Simulation summary

According to r²SCAN molecular dynamics, one impact of a neutral 25 eV Ar atom on amorphous SiO2 with 4.1 Si-CH3 per nm² (incident along the normal, aimed at a point 0.1 Å from the highest Si atom, on a line that passes 1.28 Å from H 1.7 Å above the top and 1.40 Å from C 0.8 Å above the top, slab at 0 K) (remark: the total energy wasn't well conserved; one trajectory, not a mean; a learned potential made the glass) has a max. recoil KE of any O slab atom of 4.12 eV, a max. recoil KE of any Si slab atom of 3.82 eV, a max. recoil KE of any C slab atom of 3.80 eV and a max. recoil KE of any H slab atom of 0.99 eV.